HSE06+D3 gives orthorhombic LiBeAs [Pnma, No. 62] a heat of formation of -0.6 eV atom⁻¹.
DFT (r2SCAN) predicts that cubic TiC has a magnetic moment per atom of 0.0 Bohr magnetons per atom.